First-principles data

We ran GGA-PBEsol on Pt at the Mg position (Pt_Mg) in zinc blende magnesium selenide (substituted fraction x = 1/27) and found that its net spin moment of the cell is 2 μB and its largest spin moment on one atom is 0.816 μB. We ran GGA-PBEsol on Li at the Ge position (Li_Ge) in rutile germanium(IV) oxide (#136) (substituted fraction x = 1/8) (remark: doubtful: the moment doesn't fit the electron count, so bands are partly filled on this k-mesh) and found that its net spin moment of the cell is 2.651 μB and its largest spin moment on one atom is 0.318 μB. We ran DFT-LDA on Pt at the Nb position (Pt_Nb) in ferroelectric lithium metaniobate (#161) (substituted fraction x = 1/8) and found that its net spin moment of the cell is 1 μB and its largest spin moment on one atom is 0.352 μB. We ran r²SCAN on a neutral Nb vacancy in NaBa3NbO6 (R-3c) (44-atom cell) and found that its net spin moment of the cell is 5 μB and its largest spin moment on one atom is 0.766 μB.